PbCdSTe [No. 160] by DFT (r2SCAN) -> frequency of the lowest Γ-point optical mode (negative values denote imaginary frequencies) 40.45 cm⁻¹
CsTlGeCl5Br [Imm2] by PET-MAD-S 1.6 (machine-learned potential) -> frequency of the lowest Γ-point optical mode (negative values denote imaginary frequencies) 22.33 cm⁻¹
In2Al5Sb4As3 [R3m], at 2 GPa by PET-OMAD-S+D3(BJ) (machine-learned potential) -> frequency of the lowest Γ-point optical mode (negative values denote imaginary frequencies) 23.31 cm⁻¹
ZrPd₂In [No. 225] by HSE12 -> frequency of the lowest Γ-point optical mode (negative values denote imaginary frequencies) 68.56 cm⁻¹